Within PBE+U, Ba3Ti2SnO9 (space group Cmmm, #65) (+1.12% shear strain between [010] and [100]) (remark: doubtful) is found to have an effective mass of electrons of 1.46 mₑ.
Within PBEsol, BaPbHf2O6 (space group Amm2, #38) is found to have an effective mass of electrons of 0.96 mₑ.
An isolated sheet of NbSeI2 was studied in LDA, where its effective mass of electrons equals 0.31 mₑ.
ilmenite-type MnNiO3 (+4.5% uniaxial strain along [1-100]) was studied in PW91 (remark: not the ground state; doubtful), where its effective mass of electrons equals 2.31 mₑ.
Within PW91, BaAl2HfO6 (space group Imm2, #44) is found to have an effective mass of electrons of 1.61 mₑ.
tantalum(V) nitride (space group Cmcm, #63) (-2.4% biaxial strain in the (001) plane) was studied in PBE, where its effective mass of electrons equals 0.37 mₑ.
Within mBJ, ordered Mg0.5Zn0.5GeO3 (space group R3, #146) (+2.4% uniaxial strain along [11-20]) is found to have an effective mass of electrons of 0.37 mₑ.
Within PBE, In4GaAlN6 (space group P3m1, #156) (+1% uniaxial strain along [11-20]) is found to have an effective mass of electrons of 0.07 mₑ.
Within LDA, ordered RbIn0.5Al0.5Se2 (space group I-42m, #121) is found to have an effective mass of electrons of 0.23 mₑ.
Within r2SCAN, Al4P2AsSb (space group Pmm2) (-1% biaxial strain in the (010) plane) is found to have an effective mass of electrons of 0.27 mₑ.
Within PBE, ordered In0.2Al0.8P0.5Sb0.5 (space group Cm, #8) is found to have an effective mass of electrons of 0.13 mₑ.
Within PBEsol, LaYAl2O6 (space group P4/mmm, #123) is found to have an effective mass of electrons of 0.49 mₑ.
Within r2SCAN, stannite-type CuZn2GaS4 is found to have an effective mass of electrons of 0.19 mₑ.
Within LDA, Ga3PAs2 (space group Pmm2, #25) (+1% biaxial strain in the (100) plane) is found to have an effective mass of electrons of 0.04 mₑ.
Within LDA, WMoO4 (space group Cm) (at 1.5 GPa) (remark: doubtful) is found to have an effective mass of electrons of 0.61 mₑ.
1T-hafnium disulfide (space group P-3m1, #164) (+2% uniaxial strain along [1-100]) was studied in PBE+D3(BJ), where its effective mass of electrons equals 0.55 mₑ.